Computed values

When Cl on C's site next to Ga on Si's site in 4H-SiC in P63mc (4H polytype, charge -1, spin 1/2, on the hexagonal site of C and the hexagonal site of Si, about C1 symmetry, nucleus: Cl with 2 Si at 2.15 to 2.45 Å and 1 Ga at 2.32 Å, part of the defect, 2.45 Å from the atom with the most spin) is calculated with r²SCAN on HSE06 geometries, the quadrupolar coupling constant CQ of chlorine-35 is -17.2 MHz and the Voronoi spin population of the atom is 0.018 electrons.